{"formula": "aqueous hydrolysis of the Si-N bond of Si(NHSiH₃)₂(OH)-NHSiH₃ (Si3N4 cluster model) assisted by ethylenediamine (EDA)", "case": "3 additional explicit water molecules, 1 M etchant, associative mechanism", "xc": "LC-ωPBE-D3(BJ)/SMD//B3LYP-D4", "remark": "this method missed its lab check", "Gibbs energy change ΔG for forming the prereaction complex from the separated reactants at 25 °C [kJ mol⁻¹]": 10.5, "ΔG of TS1 for Si-O bond formation at 25 °C with respect to the separate reactants [kJ mol⁻¹]": 65.3, "Gibbs free energy of the first intermediate (adduct) relative to the separated reactants at 25 °C [kJ mol⁻¹]": 56.5, "ΔG(separated reactants → adduct Int2) at 25 °C [kJ mol⁻¹]": 46.2, "ΔG(TS3, H transfer) vs. separated reactants at 25 °C [kJ mol⁻¹]": 60.9, "relative free energy ΔG of the adduct INT3 at 25 °C with the separated reactants as reference [kJ mol⁻¹]": 33.1}
{"formula": "gas-phase dissociative electron attachment e⁻ + Fe(OH)(Me-amd) → Fe(OH) + Me-amd⁻", "case": "Me-amd: N,N'-dimethylacetamidinato", "xc": "ωB97M-V//ωB97X-D3(BJ)", "remark": "not checked against measurements; a ground state's spin is unsure", "thermochemical threshold at 0 K [eV]": 2.49}
{"formula": "Cl dopant in an asymmetrical Σ9 [1-10] (111)/(-1-15) tilt grain boundary of FCC Cu", "case": "Cu-site substitution, d = 0.5 Å from the GB plane, GB area per solute 1.00 nm²", "xc": "r2SCAN meta-GGA", "remark": "this method missed its lab check", "impurity segregation energy with respect to the substitutional position in bulk Cu (negative = attractive) [eV]": -0.71}
{"formula": "clean C54-TiSi₂(001) surface", "case": "reaction MoO2Cl2 → MoO2Cl* + Cl* at a full inhibitor layer of pyridine (bound by pyridine → C5H4N* + H*; 3.8 per nm²), less one molecule per cell,, at a gas pressure of 10 Pa, in a 1.57 nm² simulation cell", "xc": "transition-state theory on optB88-vdW//r2SCAN+rVV10", "remark": "not checked against measurements; from a constrained structure, not a true saddle; other bonds change too; the slab has a lower form; with estimated vibrations", "base-10 logarithm of the reverse rate coefficient in s⁻¹ at 400 °C": 11.5}
{"formula": "amorphous SiO2 with 4.1 OH per nm²", "case": "reaction [C4H10O3P]* + Ru(tmm)(CO)3 → [C4H10O3P]Ru(tmm)(CO)2* + CO (Ru(tmm)(CO)3 = tricarbonyl(trimethylenemethane)ruthenium) at a full inhibitor layer of butylphosphonic acid (bound by BuPO3H2 + OH* → PC4H10O3* + H2O; 3.4 per nm²), less one molecule per cell,, 1.45 nm² cell, gas at 10 Pa", "xc": "transition-state theory on optB88-vdW//r2SCAN+rVV10", "remark": "not checked against measurements; an unconfirmed saddle; one patch of a glass that a learned potential made; the slab has a lower form; with estimated vibrations", "log10 of the net rate per site in s⁻¹ at 150 °C, ignoring competing reactions": -10.3, "log10 of the net rate per site in s⁻¹ at 250 °C, ignoring competing reactions": -8.6, "log10 of the net rate per site in s⁻¹ at 350 °C, ignoring competing reactions": -7.5}
{"formula": "amorphous InGaZnO4 of low density (5.24 g/cm³)", "case": "Ga atom (bonded to 4 O; 3.41 Å from the defect) at interstitial H (charge +1; as a hydroxyl; nearest metals Ga at 2.4 Å, Zn at 2.5 Å, Ga at 2.7 Å, Ga at 3.4 Å and Zn at 3.5 Å)", "xc": "LAK on r2SCAN geometries", "remark": "such values missed their lab check; a learned potential made the glass", "quadrupole interaction constant C_Q of the ⁷¹Ga nucleus [MHz]": 15.2}
{"formula": "vacuum-separated ZrO₂ (101) slab containing 7 cation planes and constructed from the nonpolar orthorhombic structure (space group Pbcn)", "case": "indexed with a = 5.0 Å, b = 5.6 Å, c = 5.2 Å, no adsorbates", "xc": "r2SCAN+rVV10", "remark": "not checked against measurements; the Pbcn crystal isn't quite a minimum", "cation layer 7 effective coordination number (layers numbered from the higher-vacuum-level side)": 5.2}
{"formula": "O vacancy with added 2 H near the interface of orthorhombic Hf0.5Zr0.5O2(100) on amorphous SiO2", "case": "in orthorhombic Hf₀.₅Zr₀.₅O₂, 0.7 Å from interface 1", "xc": "HSE06 hybrid DFT", "remark": "one site in one model; not checked against measurements", "binding energy (positive if bound) relative to 2 separate atoms of interstitial H 6.2 Å into the orthorhombic Hf0.5Zr0.5O2 (Fermi level at mid-gap of orthorhombic Hf0.5Zr0.5O2) [eV]": 0.66, "binding energy (positive if bound) relative to 2 separate atoms of interstitial H 6.2 Å into the orthorhombic Hf0.5Zr0.5O2 (Fermi level at the CBM of orthorhombic Hf0.5Zr0.5O2) [eV]": 0.21}